Simulation summary

the formation of RuH(C6H6)F from Ru(C6H6) and HF by gas-phase oxidative addition was studied in ωB97X-D3(BJ), where its Hirshfeld charge on Ru in the product equals 0.38 e.